Formula, Space group, System, Method, Remark, Result
AgAuCuSbSe4, P222, -, GGA-PBEsol, -, E_form 0.06 eV per atom
NbSc₂B₆, #191, -, r2SCAN+rVV10, -, volume 9.6 Å^3/atom
MgCsRbCl₄, #107, -, PET-OMat-S (machine-learned potential), -, lowest ω_opt(Γ) (< 0 if imaginary) 45.98 cm-1
hafnium disulfide, #227, -, LDA, -, volume 21.2 Å^3/atom
mercuric fluoride, #62, +2% uniaxial strain along [100], GGA-PBEsol, without LO-TO splitting, highest optical phonon frequency at Γ 370 cm-1
LaCuSnS3, P21/m, +2% biaxial strain in the (001) plane, r²SCAN, doubtful: it relaxed to a cell whose proportions differ from the given one's by over 8%, theoretical minimum direct band gap 1.949 eV
AlY₃Sb₄, #160, -, BLYP, -, orientationally averaged effective hole mass (harmonic average) 0.237 mₑ
TaCrSrBaO₆, #216, at 8 GPa, HSE12, not the ground state, lowest ω_opt(Γ) (< 0 if imaginary) 82.38 cm-1
NbTa₂SiC₄, #156, -, HSE06, -, theoretical electronic band gap 0.00 eV
AlGa₂P₂As, #164, -, r²SCAN, -, electronic density of states near the Fermi level (within about 0.2 eV) 0.390 states/eV per atom; Voigt–Reuss–Hill shear modulus 45.84 GPa; Young's modulus (Voigt–Reuss–Hill average) 118.5 GPa; single-crystal elastic constant C11 160.3 GPa; single-crystal elastic constant C12 64.19 GPa; single-crystal elastic constant C13 62.18 GPa
AgLaO₂, #194, -, EV93, -, theoretical electronic band gap 3.29 eV
PbCdK₂O₄, #10, -, GGA-PBEsol, doubtful, static relative permittivity 12.7